| formula | space group | functional | R(450 nm) [%] | R(550 nm) [%] | R(633 nm) [%] | R(650 nm) [%] |
|---|---|---|---|---|---|---|
| Ag1 In2 Mg1 | R-3m, No. 166 | r2SCAN meta-GGA | 81 | 79 | 82 | 82 |
| TiNbSn4 | I4/mcm | r2SCAN meta-GGA | 47 | 48 | 50 | 51 |
| Al3 Hf3 Zn1 | C2/m, No. 12 | r2SCAN meta-GGA | 47 | 49 | 51 | 52 |
| Au1 Pt3 Si4 Y2 | P-4m2, No. 115 | r2SCAN meta-GGA | 39 | 39 | 47 | 49 |
| NiZn2In | Cmcm | r2SCAN meta-GGA | 63 | 60 | 63 | 64 |
| Al1 Hf6 Sn2 | P-62m, No. 189 | r2SCAN meta-GGA | 45 | 57 | 59 | 59 |
| Ag2 Pd4 Pt5 | C2/m, No. 12 | r2SCAN meta-GGA | 65 | 69 | 72 | 72 |
| Al6 Fe1 | Cmcm, No. 63 | r2SCAN meta-GGA | 64 | 61 | 63 | 63 |
| As7 Nb9 Pd1 | P-6, No. 174 | r2SCAN meta-GGA | 47 | 49 | 53 | 54 |
| Pd4 Sb4 Sr3 | Pmmm, No. 47 | r2SCAN+rVV10 | 39 | 37 | 38 | 38 |
| Cu7 Mg3 Si4 | C2/m, No. 12 | r2SCAN meta-GGA | 52 | 60 | 62 | 62 |
| Ba2 Ca1 Zn6 | P6/mmm, No. 191 | r2SCAN meta-GGA | 52 | 66 | 71 | 71 |
| cobalt monogermanide | P63/mmc, No. 194 | r2SCAN meta-GGA | 37 | 44 | 51 | 53 |
| PtAu2Zn | P4mm | r2SCAN meta-GGA | 52 | 62 | 71 | 73 |
| Cu2 Zn3 | Imma, No. 74 | r2SCAN meta-GGA | 62 | 78 | 84 | 84 |
| Zr2SnSiTe2 | P-4m2 | r2SCAN meta-GGA | 47 | 49 | 47 | 47 |
| Co2 Pd1 Ti2 | P4/mbm, No. 127 | r2SCAN meta-GGA | 58 | 54 | 56 | 57 |
| Cd1 Cu3 Fe4 O12 | Im-3, No. 204 | r2SCAN+U | 30 | 25 | 28 | 29 |
| Cu1 Pt5 Si1 | P4/mmm, No. 123 | r2SCAN meta-GGA | 57 | 63 | 65 | 65 |
| Ba2 In4 Ir1 Rh1 | Amm2, No. 38 | r2SCAN meta-GGA | 44 | 49 | 54 | 56 |
| Ag8 Ca3 Sn1 | R3m, No. 160 | r2SCAN meta-GGA | 62 | 66 | 68 | 69 |
| I6 K1 Sn2 | C2/m, No. 12 | r2SCAN+rVV10 | 15 | 14 | 21 | 22 |
| Nb2N3 | Pnma | r2SCAN meta-GGA | 40 | 39 | 38 | 38 |
| Ca1 Cu4 Pd8 | I4/mmm, No. 139 | r2SCAN meta-GGA | 52 | 56 | 57 | 57 |
| B1 In2 N1 Zr4 | P-3m1, No. 164 | r2SCAN meta-GGA | 50 | 50 | 55 | 54 |
| Au3 Hf3 Ni2 | P-62m, No. 189 | r2SCAN meta-GGA | 43 | 45 | 49 | 53 |
| terbium trialuminide | R-3m, No. 166 | r2SCAN meta-GGA | 61 | 60 | 61 | 61 |
| Pt5 Sb1 Si1 | P4/mmm, No. 123 | r2SCAN meta-GGA | 59 | 58 | 57 | 58 |
| C1 Sc8 Se3 Te3 | R-3m, No. 166 | r2SCAN meta-GGA | 23 | 26 | 38 | 41 |
| As2 Ni4 Y1 | R-3m, No. 166 | r2SCAN meta-GGA | 39 | 48 | 52 | 51 |
| La3Ni3Bi4 | I-43d | r2SCAN meta-GGA | 46 | 45 | 46 | 45 |
| TiTaTe4 | P-3m1 | r2SCAN+rVV10 | 32 | 34 | 36 | 37 |